Computed values

[ωB97M-V/SMD//B3LYP-D4 with no outer waters] aqueous conversion of [Co(C2H3O2)3(H2O)3]⁻ (octahedral, quartet, ligand bound by 3 carboxyl O) to [Co(C2H3O2)3(H2O)]⁻ (octahedral, quartet, ligand bound by 5 carboxyl O), balanced by liquid water; ligand, in any protonation state: acetate (remark: not checked against measurements): change in standard Gibbs free energy at 25 °C = -13.4 kJ mol⁻¹